First-principles data

We ran rev-vdW-DF2 on tetragonal AlZn$_{2}$Cu [I4/mmm] and found that its average DOS within approximately ±0.2 eV of the Fermi level is 0.319 states/eV per atom and its Fermi-surface average of v$_{F}$ is 11.37 10⁵ m/s. When monoclinic Sc$_{6}$PAs$_{5}$(010) surface [C2/m] (5.7 Å slab) is calculated with SG4, the calculated E$_{g}$ is 0.00 eV. When a neutral cesium self-interstitial in orthorhombic Cs$_{4}$Ag$_{2}$PBi [Amm2] (simulation box of 32 atoms) is calculated with r2SCAN, the calculated largest energy gap near the Fermi level is 1.283 eV and the calculated E$_{gap}$ (HOMO-LUMO) is 0.000 eV. When orthorhombic ordered Hf$_{0.5}$Zr$_{0.5}$GeO$_{4}$ [Imm2] is calculated with PBEsol, the average volume per atom is 11.1 Å3/atom.